Compound & Symmetry & System & Functional & Result \\
\hline
Hg$_4$SSe$_2$Te & I-42m & neutral V$_\text{S}$, 32-atom simulation cell, with respect to the elemental phases & vdW-DF3-opt2 & energy of formation 1.71 eV \\
Y$_5$NiSe$_4$ & I4/m & Br$_\text{Se}$, 1 out of 12 & DFT (r2SCAN) & N(E) within ~0.4 eV of E$_F$ 0.552 states/eV per atom \\